First-principles data

According to PBEsol, the tetragonal Sr2ZrTiO6 (100) surface (I4/m) (8.4 Å thick layer) has an IP of 6.1 eV. At the PBEsol+D3(BJ) level, the (100) surface plane of orthorhombic zinc metasilicate (ZnSiO3) (Pnma) (9.8 Å thick layer) shows an IP of 6.3 eV. According to PBEsol, a (100) thin film of potassium cuprate(III) (KCuO2) (thickness ~9 Å, Na replacing the outermost K atoms) has an IP of 4.5 eV. At the HSE06 level, the trigonal Ge2Si (10-10) surface (P-3m1) (10.3 Å slab, dangling bonds saturated with H) shows an IP of 4.9 eV.